Calculated properties

| crystal | space group | method | rigidity modulus [GPa] | modulus of elasticity in tension [GPa] |
|---|---|---|---|---|
| η-Nb3Ni2Si | - | DFT-PBEsol | 62 | 168 |
| Bi2SnS4 | R-3m | DFT-r2SCAN | 17 | 41 |
| Sr2Cr2F10·H2O | Cmce | r2SCAN+U | 35 | 90 |
| Zn16Hf15VO48 | P1 | DFT-r2SCAN | 77 | 204 |